1. amorphous HfO2 with 6.7×10¹⁴ F atoms/cm², reaction Hf* + 4 F* + 2 SiH4(g) → Hf vacancy + HfH2F2(g) + 2 SiH3F(g) at a top Hf atom (originally bonded to 5 F and 1 O), in-plane supercell area: 1.19 nm2: RPBE//r2SCAN+rVV10 (remark: r2SCAN+rVV10 missed its lab check on which materials etch; one patch of a glass that a learned potential made; the surface is metastable, as it has a lower form) overall reaction energy per atom removed 3.74 eV
2. SnF4 (bulk) [I4/mmm], etch reaction SnF4(s) + 3 CH4(g) → SnF(CH3)3(g) + 3 HF(g): HSE06-D3(BJ)//r2SCAN+rVV10 (remark: only r2SCAN+rVV10 has a lab check's verdict) overall reaction energy per atom removed 3.43 eV
3. LaCl3 (10-10) surface, reaction La* + 3 Cl* + NH3(g) → La vacancy + LaCl3(NH3)(g) at a top La atom (originally bonded to 8 Cl), in-plane supercell area: 1.96 nm2: r2SCAN+rVV10 (remark: not checked against measurements) overall reaction energy per atom removed 3.67 eV
4. ZnF2 (110) surface, reaction Zn* + 2 F* + 2 CO(g) → Zn vacancy + ZnF2(CO)2(g) at a top Zn atom (originally bonded to 5 F), in-plane supercell area: 1.65 nm2: HSE06-D3(BJ)//r2SCAN+rVV10 (remark: not checked against measurements) overall reaction energy per atom removed 3.16 eV
5. surface-fluorinated wurtzite ZnO(10-10), θ(F) = 11.9 nm⁻², reaction Zn* + 2 F* + 2 iPrOH(g) → Zn vacancy + Zn(OiPr)2(g) + 2 HF(g) at a top Zn atom (originally bonded to 4 F and 1 O), in-plane supercell area: 1.34 nm2: RPBE//r2SCAN+rVV10 (remark: r2SCAN+rVV10 missed its lab check on which materials etch; the surface is metastable, as it has a lower form) overall reaction energy per atom removed 2.24 eV
6. GaF3(01-12) with one added GaF3 unit, reaction Ga* + 3 F* + 2 SiCl4(g) → GaFCl2(g) + 2 SiFCl3(g) at the added Ga atom (originally bonded to 6 F), 2.01 nm² cell: RPBE//r2SCAN+rVV10 (remark: r2SCAN+rVV10 missed its lab check on which materials etch) overall reaction energy per atom removed -0.73 eV
7. (0001) surface of fluorinated α-Al2O3, 10.2 F atoms/nm², reaction Al* + 3 F* + 2 CO(g) → Al vacancy + AlF3(CO)2(g) at a top Al atom (originally bonded to 3 F and 3 O), surface: rebuilt, cell area: 1.37 nm²: r2SCAN+rVV10 (remark: not checked against measurements; the starting site has a lower form; the surface has many rebuilt forms, and lower ones may exist) overall reaction energy per atom removed 3.56 eV
8. MgCl2 (10-14) surface, reaction Mg* + 2 Cl* + 2 HI(g) → Mg vacancy + MgI2(g) + 2 HCl(g) at a top Mg atom (originally bonded to 5 Cl), in-plane supercell area: 1.56 nm2: r2SCAN+rVV10 (remark: this method missed its lab check on which materials etch) overall reaction energy per atom removed 3.24 eV
9. HfF4 (100) surface, reaction Hf* + 4 F* + CO(g) → Hf vacancy + HfF4(CO)(g) at a top Hf atom (originally bonded to 6 F), in-plane supercell area: 1.52 nm2: rev-vdW-DF2//r2SCAN+rVV10 (remark: not checked against measurements) overall reaction energy per atom removed 2.41 eV
10. fluorinated rutile SnO2(110) slab with 9.3 surface F per nm², reaction Sn* + 4 F* + Si(CH3)3(OCH3)(g) → Sn vacancy + SnF3(OCH3)(g) + SiF(CH3)3(g) at a top Sn atom (originally bonded to 5 O and 1 F), in-plane supercell area: 1.29 nm2: ωB97M-V//r2SCAN+rVV10 (remark: r2SCAN+rVV10 missed its lab check on which materials etch; sensitive to the slab's thickness) overall reaction energy per atom removed 5.68 eV
11. ScF3 (bulk) [Pm-3m], etch reaction ScF3(s) + Hacac(g) → ScF2(acac)(g) + HF(g): r2SCAN+rVV10 overall reaction energy per atom removed 2.86 eV
12. fluorinated monoclinic ZrO2(-111), with 18.0 F per nm², reaction Zr* + 4 F* + 2 Zn(C2H5)2(g) → Zr vacancy + ZrF2(C2H5)2(g) + 2 ZnF(C2H5)(g) at a top Zr atom (originally bonded to already come out onto the surface, 6.4 Å from its site, and has 6 F), in a rebuilt form of the surface, 1.33 nm² cell: rev-vdW-DF2//r2SCAN+rVV10 (remark: r2SCAN+rVV10 missed its lab check on which materials etch; the surface has many rebuilt forms, and lower ones may exist; the surface is metastable, as it has a lower form) overall reaction energy per atom removed 4.38 eV